PbReO4F (P-1)
functional: r²SCAN+rVV10
bulk modulus: 22 GPa

Li5MgHf18N24 (Cm)
functional: r2SCAN
bulk modulus: 232 GPa

Rb2Cu2TiSe4 (P42/mcm)
functional: r²SCAN+rVV10
bulk modulus: 35 GPa

TaPd2Pt (I4/mmm)
functional: r2SCAN
bulk modulus: 248 GPa

GaAl2C (R-3m)
functional: r2SCAN
bulk modulus: 111 GPa

Ba2Zn2ClF7 (P21/m)
functional: r2SCAN
bulk modulus: 65 GPa

Ca2Sc4SiSe5 (P2/m)
functional: r2SCAN
bulk modulus: 72 GPa

Li2Cd3GeTe3Se2S (P1)
functional: r²SCAN+rVV10
bulk modulus: 34 GPa

AgSi2As3 (Imm2)
functional: r2SCAN
bulk modulus: 73 GPa

CsK2As (Fm-3m)
functional: r²SCAN+rVV10
bulk modulus: 18 GPa

MgReC2 (P63/mmc)
functional: r2SCAN
bulk modulus: 229 GPa

Cr3N (C2221)
functional: r2SCAN
bulk modulus: 125 GPa